{"formula": "single Ru atom adsorbed at the B step edge (triangular microfacet) of Cu(111)", "xc": "r2SCAN+rVV10", "remark": "the adatom is metastable, as it's lower once it enters or rearranges the surface", "first-neighbor distance to Cu at the foot of the step [Å]": 2.46, "adatom Bader charge at the step's foot [e]": 0.02, "absolute value of the Hirshfeld magnetic moment at the step's foot [μ_B]": 2.32}